First-principles data

Within PBEsol, the band of the bend of SiH bonded to Cl and two Si (the higher in wavenumber of 2 such; one mode per cell) at the reacting site before the step Cl* + H* → HCl(g) (with one atom from each of two neighbouring top atoms that aren't dimerised (SiH-Cl and SiH-H); each site atom also has an outer H) on otherwise hydrogen-saturated 2×1 silicon (001) surface (2.4 nm² supercell) (remark: not checked against measurements) is found to have an integrated IR absorption intensity per cell, polarised along the surface normal of 16 km/mol. The band of the twist of CH2 bonded to two C (one mode per cell) at the reacting site after the step O-H* + Si(nPr)Cl3 → O-Si(nPr)Cl2* + HCl on α-cristobalite SiO2(101) with 4.9 single silanols per nm² (1.6 nm² cell) was studied in rev-vdW-DF2 (remark: not checked against measurements; the product may have lower forms), where its integrated IR absorption intensity per cell, polarised along the surface normal equals 0.0 km/mol. Within PBEsol, the band of the scissor of NH2 bonded to Si (one mode per cell) at the reacting site after the step N-H* + SiMe3Cl → N-SiMe3* + HCl on β-Si3N4(0001) with 6.0 NH2 and 6.0 NH per nm² (1.5 nm² cell) (remark: not checked against measurements; the product may have lower forms; rough, from few k-points) is found to have an IR intensity per cell summed over both in-plane directions of 13 km/mol.